Computed values

- SrCaMgCl6 (P-31c): r2SCAN+rVV10 mean Bader charge (Sr) 1.66 e, mean Bader charge (Ca) 1.60 e, mean Bader charge (Mg) 1.74 e, mean Bader charge (Cl) -0.83 e
- Ti2Pd2Cu2GaAl (P-4m2): r2SCAN mean Bader charge (Ti) 1.44 e, mean Bader charge (Pd) -1.57 e, mean Bader charge (Cu) -0.63 e, mean Bader charge (Ga) 0.07 e, mean Bader charge (Al) 1.44 e
- RbMgInBr6 (P-31c): r2SCAN+rVV10 mean Bader charge (Rb) 0.87 e, mean Bader charge (Mg) 1.71 e, mean Bader charge (In) 1.55 e, mean Bader charge (Br) -0.69 e
- Ca2GaVO6 (P21/c): r2SCAN mean Bader charge (Ca) 1.61 e, mean Bader charge (Ga) 2.02 e, mean Bader charge (V) 2.38 e, mean Bader charge (O) -1.27 e
- SrHfS3 (Pmc21): r2SCAN mean Bader charge (Sr) 1.61 e, mean Bader charge (Hf) 2.26 e, mean Bader charge (S) -1.29 e
- Y4GePTe2 (P2/m): r2SCAN+rVV10 mean Bader charge (Y) 1.75 e, mean Bader charge (Ge) -2.14 e, mean Bader charge (P) -2.02 e, mean Bader charge (Te) -1.41 e
- La2CoHfO6 (P21/c): r2SCAN+U mean Bader charge (La) 2.14 e, mean Bader charge (Co) 1.40 e, mean Bader charge (Hf) 2.62 e, mean Bader charge (O) -1.38 e
- CaZn2Al2 (P4/nmm): r2SCAN mean Bader charge (Ca) 1.37 e, mean Bader charge (Zn) -1.34 e, mean Bader charge (Al) 0.65 e